Calculated properties

clean Ru(0001) vs. SiOCH modelled as methylated a-SiO2 with 2.8 Si-CH3/nm² and 1.4 OH/nm², initial uptake of bis(ethylcyclopentadienyl)ruthenium after the inhibitor 1,2,4-triazole (100 Pa; a layer with a one-molecule gap in each cell wherever it stays), partial pressure of the precursor: 10 Pa | transition-state theory on optB88-vdW//r2SCAN+rVV10 (no better than guessing on published processes) (remark: r2SCAN+rVV10 missed its lab check on sticking probabilities; first steps on ideal surfaces, not a film's selectivity; one patch of a glass that a learned potential made; the slab may have a lower form; this approach missed its lab check on selectivity; uptake on Ru(0001) may be too high; uptake on SiOCH may be too high) | log10 of the uptake selectivity for Ru(0001) over SiOCH (ratio of rates) at 250 °C 14.4 | log10 of the uptake selectivity for Ru(0001) over SiOCH (ratio of rates) at 350 °C 11.4